When the (100) surface of Ag2CuSn (Pmn21) (9.2 Å film) is calculated with DFT (PBE), the density of states within about 0.2 eV of the Fermi energy is 0.234 states/eV per atom.